DFT results

Q: What does optPBE-vdW give for monoclinic Ca3PdNi(010) in P21/m (4.2 Å thin film)?
A: The electronic density of states near the Fermi level (within about 0.2 eV) is 0.630 states/eV per atom.

Task: estimate the hybrid DFT (HSE06) result for tetragonal EuCuGa3(100) in I4mm (6.3 Å thin film) (remark: not the ground state; doubtful).
Answer: electronic density of states near the Fermi level (within about 0.2 eV) 0.454 states/eV per atom

Q: What does LDA (VWN) give for the (001) surface of InAu2SnBi in C2/m (8.1 Å film)?
A: The electronic density of states near the Fermi level (within about 0.2 eV) is 0.391 states/eV per atom.

Q: What does DFT (LDA) give for hexagonal SrAuP in P-6m2?
A: The electronic density of states near the Fermi level (within about 0.2 eV) is 0.162 states/eV per atom.

Q: What does DFT (PBEsol) give for tetragonal TiCoGe2(100) in P4/nmm (7.4 Å thin film)?
A: The electronic density of states near the Fermi level (within about 0.2 eV) is 0.615 states/eV per atom.

Q: What does DFT (r2SCAN) give for a slab cut parallel to the (010) plane of NbMo4 (~9 Å thick ({110} of the parent cubic lattice))?
A: The electronic density of states near the Fermi level (within about 0.2 eV) is 0.842 states/eV per atom.

Q: What does r2SCAN+SOC give for trigonal W2RuIr4Cu in P3m1?
A: The electronic density of states near the Fermi level (within about 0.2 eV) is 0.702 states/eV per atom.

Q: What does HSE12s give for the (010) surface of ZrPd2Si2 in Cmc21 (16.8 Å film)?
A: The electronic density of states near the Fermi level (within about 0.2 eV) is 0.373 states/eV per atom.